Simulation summary

[HLE16] ordered Sc0.375In0.125Al0.5N (No. 6), neutral Vac_Al defect (site 3 of 4), 48-atom cell: M_tot per cell = 2.999 Bohr magnetons, maximum local spin moment = 0.639 Bohr magnetons
[r2SCAN+D3(BJ)] CuAsSe2 (No. 33): average volume per atom = 22.6 Å^3/atom
[PET-MAD-S 1.6 (machine-learned potential)] Ca2Pt4ZnSi3 (No. 115), Ga_Pt defect (site 2 of 3), 1 in 16: substitutional energy = 1.47 eV
[PBEsol] ordered MnAl0.75Ga0.25Ge (No. 107): magnetic moment = 0.55 μB per atom
[MACE-MPA-0 (machine-learned potential)] BaMgO2 (Pnma), (001) surface, 12.0 Å film: surface energy = 0.88 J/m^2
[r2SCAN+SOC] MoAlB4 (Immm), C substituting for B, 1 in 16: electronic density of states near the Fermi level (within about 0.4 eV) = 0.268 states/eV per atom
[mTASK] Ag2Cu2TiS4 (I-42m): calculated maximum gap around the Fermi energy = 2.116 eV, calculated E_gap (HOMO-LUMO) = 2.116 eV
[r²SCAN] (100) CoPt2Cu surface (No. 139), 5.7 Å film: mean NN distance = 2.621 Å, distance between the top and bottom atomic planes of the slab = 3.942 Å, smallest interatomic separation = 2.613 Å
[PET-OMAD-S (machine-learned potential)] ordered Sc2Ga0.5Al0.5N (No. 187): Voigt–Reuss–Hill shear modulus = 69.09 GPa, E_Hill = 169.4 GPa, elastic stiffness constant C11 = 198.7 GPa, elastic stiffness constant C12 = 66.00 GPa, elastic stiffness constant C13 = 48.26 GPa, elastic stiffness constant C33 = 205.7 GPa
[HSE06] (010) ScAuSnS2Se surface (No. 63), 21.0 Å film: calculated band gap = 1.39 eV
[r²SCAN] SrMoN3 (P1), Se substituting for N (site 4 of 6), 1 in 18: substitutional energy = 0.82 eV
[HISS] YRhGa (No. 62): electronic density of states near the Fermi level (within about 0.4 eV) = 0.459 states/eV per atom